DFT results

Ru(0001) slab with an ordered (2×2) overlayer of O adatoms in threefold hcp positions (¼ monolayer), surface Ru atom (bonded to 9 Ru, and to N of the adsorbate; 1.1 Å below the adsorbate-free surface's top heavy atom) beside reacted SiH2(NHtBu)2 (split into C8H20N2Si (on O and Ru) and 2 × H (on Ru)), 0.57 nm⁻² coverage by r²SCAN+rVV10 (remark: other products may be lower) => Ru-Ru bond length (min) 2.59 Å, longest Ru-Ru bond distance 2.81 Å, Ru–N bond length to the adsorbate 2.28 Å